Within r2SCAN+rVV10, C diffusion along the coincidence interface of Mo(110) with two sheets of graphene (16:22 surface unit cell match, twist angle 6.2°, graphene strain -0.1% and -2.6%) (remark: the same calculation in r2SCAN missed its lab check; an idealized interface; some host atoms leave their sites in the lowest form) is found to have an energy of the interstitial C above the most stable state of C there of 0.00 eV.